Sb interstitial in a-Si2N2O, charge -1, Fermi level at the gap centre, ⟨lowest-energy site⟩ averaged over the simulation cells by r²SCAN (remark: not checked against measurements; a learned potential made the glass; the guest binds to a flaw of the glass in some cells; the glass settled further in some cells) -> solution energy (against bulk Sb) 2.81 eV, solution energy (against a free Sb atom) 0.27 eV